DFT results

We ran r2SCAN+rVV10 on the band of the antisymmetric C-H stretch of CH2 bonded to C and N (one mode per cell) at the reacting site after the step Hf(NEtMe)4 → Hf(NEtMe)3* + NEtMe* on bare β-Si3N4(0001) (1.5 nm² cell) (remark: not checked against measurements; the product may have lower forms) and found that its IR band intensity per simulation cell (electric field along the surface normal) is 18 km/mol. When an extra F atom in amorphous WN (mean over cells, without zero-point energy) is calculated with RPBE on rescaled r2SCAN geometries (remark: not checked against measurements; a cell of the glass isn't fully settled; a learned potential made the glass), the incorporation energy per atom at the most stable site (F2 gas reference) is -2.10 eV. We ran LAK on r2SCAN geometries on a Zn atom (bonded to 4 O at 1.87 to 2.10 Å) in amorphous indium zinc oxide with an atomic In:Zn ratio of 1:3 (melt-quench model no. 2, without defects) (remark: such values missed their lab check; a learned potential made the glass) and found that its ⁶⁷Zn quadrupole coupling C_Q (eQV_zz/h) is -26.5 MHz. When Al(Si)–Cr(i) in Si (charge +1, spin 2, about Cs symmetry, nucleus: Cr with 1 Al at 2.48 Å and 9 Si at 2.53 to 2.83 Å, part of the defect and with the most spin) is calculated with r2SCAN on HSE06 geometries, the N↑ − N↓ in the atom's Voronoi cell is 3.514 electrons. We ran B2GP-PLYP-D3(BJ)//ωB97X-D3(BJ) on the fragmentation of an isolated AlH2(SH) molecule into AlH2⁻ and SH upon electron attachment (remark: not checked against measurements) and found that its thermodynamic energy threshold E_thr at 0 K is 3.14 eV. We ran r2SCAN+rVV10 on r2SCAN geometries on an added Sb atom in a-Si3N4 (+3 charge state, Fermi level at the middle of the gap, averaged over supercells using the most stable site in each) (remark: not checked against measurements; a learned potential made the glass; the guest binds to a flaw of the glass in some cells) and found that its incorporation energy with respect to bulk Sb is 4.81 eV and its solution energy (atomic Sb reference) is 2.02 eV. When the reaction Si-CH3 + NH3 → Si-NH2 + CH4 of one molecule with one Si-CH3 bond in carbon-doped oxide (SiCOH) with one CH3 for every three Si (amorphous Si30C10O55H30 model) (for a single bond of 1.83 Å chosen as representative, the attacked Si having 3 O and 1 C nearest neighbours and the leaving C having 3 H and 1 Si at 109°, 111° and 112° to the bond, before the molecule is introduced) is calculated with r2SCAN+rVV10 (remark: the glass is a bond-switching model), the Bader charge on the attacked Si atom is 3.16 e and the atoms-in-molecules (AIM) net charge of the leaving carbon is -0.74 e. When a surface Ru atom (bonded to 9 Ru, and to F of the adsorbate; 1.2 Å below the adsorbate-free surface's top heavy atom) beside reacted CF2 (split into CF (on Ru) and F (on Ru)) on Ru(0001), with a quarter layer of O in hcp hollows (2×2) (coverage 0.99 per nm²) is calculated with r2SCAN on r2SCAN+rVV10 geometries (remark: other products may be lower), the Ru Bader charge (ground state) is 0.20 e and the Ru Bader charge (core-hole state, incl. hole charge) is -0.10 e. We ran r2SCAN meta-GGA on As migration by the interstitial mechanism in alpha-quartz SiO2 (space group P3221) (path: the lowest for long-range travel along one line, charge -1) (remark: not checked against measurements) and found that its migration barrier is 0.81 eV. When the Ti-terminated rock-salt TiN(111) / bcc Mo(110) junction (bottom-up layer order, 9:10 surface-cell ratio, up to 0.7% applied strain, close-packed rows parallel) is calculated with RPBE (remark: the same calculation in r2SCAN missed its lab check; an idealized interface), the work of adhesion W_ad of the TiN (lower)/Mo (upper) interface is 4.46 J/m². We ran RPBE//rev-vdW-DF2 on the surface reaction CH2C(C)NCHC* + O* ⟶ CHC(C)NCHC* + OH* on the Ni(111) slab (remark: not checked against measurements) and found that its ΔE_r (each adsorbed species calculated separately) is 0.35 eV. When an O atom (bonded to 1 In, 1 Ga and 1 Zn at 1.87 to 2.10 Å) in amorphous 2:1:1 indium-gallium-zinc oxide (melt-quench model no. 2, without defects) is calculated with r2SCAN with semicore states (remark: such values missed their lab check; a learned potential made the glass), the C_Q(¹⁷O) is 4.67 MHz. We ran r2SCAN meta-GGA on an In atom (with a share of the trapped electrons; neighbours O at 2.04, 2.12, 2.16, 2.29 and 2.52 Å; nearest metal In at 2.85 Å; 4.98 Å from the defect) at interstitial H (charge -1; as a hydroxyl; nearest metals Ga at 2.7 Å, In at 2.8 Å, In at 2.8 Å, Zn at 2.9 Å and In at 2.9 Å) in amorphous-phase InGaZnO4 (remark: such values missed their lab check, which had only other elements; a learned potential made the glass; it may ionize in a larger cell; metals trap two of the electrons, and in HSE06 such forms are almost never as stable as charge +1) and found that its ¹¹⁵In quadrupole coupling C_Q (eQV_zz/h) is -250 MHz and its EFG asymmetry parameter η is 0.30. When a Hf atom (in C8H23HfN4; bonded to 4 N) of reacted Hf(NMe2)4 (split into C8H23HfN4 (on W) and H (on W)) on bare W(110) surface (adsorbate coverage of 0.88 per nm²) is calculated with PBEsol ΔSCF on r2SCAN+rVV10 geometries (remark: not checked against measurements; other products may be lower; less sure for a transition metal in a compound), the core-level Hf 4f7/2 binding-energy shift (relative to Hf bonded to 4 N in gaseous Hf(NMe2)4, after adding the adsorbate-free surface's work function) is -0.06 eV. When the gas-phase dissociation InMe(OAc) → InMe + OAc is calculated with PBE0-D3(BJ)//ωB97X-D3(BJ) (remark: not checked against measurements), the bond dissociation energy at 0 K is 2.77 eV. When the reaction IrH(PF3)4(g) + 5 AlH3(N(CH3)3)(g) → IrAl(s) + 4 AlF3(g) + 5 N(CH3)3(g) + 2 H2(g) + 4 PH3(g) is calculated with optB88-vdW//rev-vdW-DF2 (remark: this method missed its lab check, putting depositions too far uphill), the ΔE_el for the reaction is -8.89 eV, the Gibbs free energy change at 200 °C for gaseous reactants and products each at 1 bar is -15.59 eV, the Gibbs free energy change at 300 °C for gaseous reactants and products each at 1 bar is -16.90 eV and the Gibbs free energy change at 400 °C for gaseous reactants and products each at 1 bar is -18.21 eV. When O on S's site next to interstitial H in 2H-MoS2 (space group P63/mmc) (2H polytype, at the measured lattice, charge +1) is calculated with r2SCAN meta-GGA, the q_Bader(Mo) averaged over 3 atoms 2.5 Å from the defect center is 1.33 e, the q_Bader(S) averaged over 6 atoms 3.1 Å from the defect center is -0.63 e, the Bader charge on a single S atom at 3.2 Å from the defect centre is -0.61 e, the q_Bader(S) averaged over 3 atoms 3.5 Å from the defect center is -0.66 e, the Bader charge on a single Mo atom at 4.0 Å from the defect centre is 1.26 e and the q_Bader(S) averaged over 5 atoms 4.5 Å from the defect center is -0.61 e. We ran r2SCAN-D4/SMD//B3LYP-D4 with no outer waters on the aqueous conversion of [SbCl3(OH)]⁻ (seesaw, singlet) to [SbCl3(OH)(H2O)]⁻ (square pyramidal, singlet) (liquid water as the balancing species) (remark: not checked against measurements) and found that its Gibbs energy change under standard-state conditions at 25 °C is 8.6 kJ mol⁻¹. When Si• with Ge, O and Si back bonds near the interface of HfO2/SiO2 on Si0.75Ge0.25(001) coherently strained to Si (0.6 Å into the Si0.75Ge0.25 from interface 1, the upper (001) face of Si0.75Ge0.25 against SiO2, total charge 0, reaction: Si• + H2S → Si-SH + H) is calculated with HSE06 hybrid DFT (remark: one path at one site in one model; the released atom ends up bonded, not free; an end point may not be fully relaxed; more than one step, with one saddle converged; not checked against measurements), the barrier for the forward reaction is 0.35 eV. When the reaction of gaseous WF6 with 7/4 Si2H6(g) to give solid WSi2, 3/2 SiF4(g) and 21/4 H2(g) is calculated with rev-vdW-DF2 (remark: this method missed its lab check, putting depositions too far uphill), the ΔE_el for the reaction is -6.52 eV, the Gibbs free energy change at 200 °C for gaseous reactants and products each at 1 bar is -8.51 eV, the Gibbs free energy change at 300 °C for gaseous reactants and products each at 1 bar is -8.89 eV and the Gibbs free energy change at 400 °C for gaseous reactants and products each at 1 bar is -9.27 eV. When SiH3(NMe2) adsorbed on fluorinated rutile TiO2(110), with 5.2 terminal F and 5.2 bridging F per nm² (undissociated, 0.87 molecules/nm²) is calculated with r2SCAN+rVV10 (remark: the gap nearly closes, so it's sensitive to the cell and method; the surface is metastable, as it has a lower form; at best metastable, as a reacted form is lower in r2SCAN+rVV10), the nearest nonbonded approach of adsorbate Si to surface F is 3.04 Å, the largest Δd(Si-N) on adsorption is 0.033 Å and the largest Δd(Si-H) on adsorption is -0.018 Å. When the gas-phase dissociation Ti(C5Me5)(OMe)2⁻ → Ti(C5Me5)(OMe) + OCH3⁻ is calculated with ωB97M-V//ωB97X-D3(BJ) (remark: not checked against measurements; a ground state's spin is unsure; more diffuse functions might bind the anion more; the ion is at best metastable), the energy change on dissociation at 0 K is 2.94 eV. We ran PBEsol ΔSCF on r2SCAN+rVV10 geometries on a C atom (bonded to H, 2 C and Ru; C-C 1.45 to 1.46 Å, C-Ru 2.09 Å) of intact adsorbed Ru(EtCp)2 on bare Rh(111) (coverage 1.01 per nm²) (remark: not checked against measurements; partly dissociated, with a bond stretched by over 18%) and found that its C 1s core-level shift (CLS), vacuum-aligned by adding the adsorbate-free surface's work function, referenced to C bonded to H, 2 C and Ru in an isolated Ru(EtCp)2 molecule (heavy-neighbour distances 1.43, 1.43 and 2.18 Å) is -0.42 eV. When Al(Ga)–H(i) in GaN (charge +1, Cs symmetry, local vibrational mode: the 3rd highest of 6, in a phonon gap) is calculated with PBEsol at r2SCAN's lattice (remark: its lab check passed, but had no case like this), the harm. freq. is 497 cm^-1. We ran RPBE//r2SCAN+rVV10 on (cyclopentadienyl)indium adsorbed on clean TiN(100) surface (1.16 nm² of surface per supercell) (remark: not checked against measurements; its electronic state is in doubt) and found that its ΔE_ads for the molecularly adsorbed state (negative = stable) is 0.30 eV. When the etch step CH3Cl(g) → CH3 (on 1 O) + Cl (on 1 Hf) (CH3Cl breaking its C-Cl bond) on amorphous HfO2 with an unpassivated surface (periodic surface cell, 1.19 nm² in area) is calculated with HSE06-D3(BJ)//r2SCAN+rVV10 (remark: not checked against measurements; one patch of a glass that a learned potential made), the E_ads of the reactant prior to reaction (more negative = stronger binding) is -1.07 eV and the reaction energy ΔE_r from the isolated reactants to the product is -1.86 eV. We ran ωB97M-V//ωB97X-D3(BJ) on the gas-phase reaction CFBr2⁻ → CBr2⁻ + F (remark: not checked against measurements) and found that its energy change on dissociation at 0 K is 4.70 eV. We ran r2SCAN on r2SCAN+rVV10 geometries on a free-standing (111) film of 2 cation layers cut from monoclinic (P21/c) ZrO2 (with 4 × (O replaced by 2 F) on each face per 49 Å² cell) (remark: not checked against measurements) and found that its surface energy γ (mean of both faces, relative to the crystal and free HF and H2O at 0 K) is -0.92 J/m², its E − E_ref (ref.: bulk monoclinic P21/c with isolated HF and H2O at 0 K) is -709.6 meV per cation, its ΔE_rxn per O exchanged for 2 F (clean-slab reference, HF consumed, H2O formed, negative if favored) is -1.722 eV and its size of the vacuum-level shift from one face to the other is 0.00 eV. We ran transition-state theory on ωB97M-V//r2SCAN+rVV10 on the reaction C2H5O* + H2 → C2H6O + H* at a full inhibitor layer of iodoethane (bound by EtI + H* → C2H5* + HI; 4.5 per nm²) on amorphous Al2O3 with 7.2 OH per nm² (1.11 nm² cell, gas at 10 Pa) (remark: r2SCAN+rVV10 missed its lab check on layers' densities and losses; a lower path may exist; one patch of a glass that a learned potential made; the slab has a lower form) and found that its log10 of the net rate per site in s⁻¹ at 150 °C, ignoring competing reactions is -19.4, its log10 of the net rate per site in s⁻¹ at 250 °C, ignoring competing reactions is -15.2, its log10 of the net rate per site in s⁻¹ at 350 °C, ignoring competing reactions is -12.4 and its log10 of the net rate per site in s⁻¹ at 450 °C, ignoring competing reactions is -10.5. We ran r2SCAN meta-GGA on an O atom (neighbours Ga at 1.86 Å (which has 3 O), Ga at 1.89 Å (4 O), In at 2.20 Å (6 O); 3.07 Å from the defect) at an O vacancy (charge +1; the missing O was bonded to 4 Ga; nearest metals Ga at 1.9 Å, Ga at 2.3 Å, Ga at 2.3 Å, Ga at 2.4 Å and Ga at 3.2 Å) in amorphous In-Ga oxide (In:Ga = 1:2) (remark: a learned potential made the glass; this form is never the stable one in HSE06) and found that its N_s↑ − N_s↓ in the atom's PAW sphere is 0.004 electrons and its p spin population ρ_p inside the atom's PAW sphere is 0.061 electrons. When a Si atom (bonded to 4 O, and to Ru of the surface) of intact adsorbed Si(OEt)4 on clean RuAl(110) surface (adsorbate coverage of 1.00 per nm²) is calculated with r2SCAN+rVV10 (remark: at best metastable, as a reacted form is lower), the minimum bond distance r_min(Si–O) is 1.66 Å, the longest Si-O bond distance is 1.91 Å, the adsorbate–surface Si–Ru bond length is 2.40 Å and the height above the topmost non-hydrogen atom of the adsorbate-free surface is 2.0 Å. When a single Ru atom adsorbed on the Co(0001) surface at 1/4 ML O coverage is calculated with RPBE (remark: functionals disagree on its spin; the added element's arrangement is assumed), the d_min(adatom–O) at the saddle point of the lowest-energy hopping path is 1.98 Å, the height h at the TS of the most favorable hop, above the top atom of the clean surface is 0.67 Å, the atoms-in-molecules (AIM) charge at the saddle point of the minimum-barrier hop is 0.29 e and the absolute Hirshfeld spin moment of the adatom at the saddle point of the easiest hop is 1.78 μB.